Calculated properties

GaOF (space group Pmmn) was studied in r2SCAN+rVV10, where its Ga–F nearest-neighbor distance equals 1.92 Å and its Ga–O nearest-neighbor distance equals 1.93 Å. triclinic CaV4O4(PO4)4 (space group P-1) was studied in r2SCAN+U, where its effective mass of holes in a direction inclined at 13° to [011] equals 1.4 m₀, its hole effective mass at 9 degrees from the direction perpendicular to the bc plane equals 2.7 m₀ and its effective mass of holes in a direction inclined at 10° to [01−1] equals 10 m₀.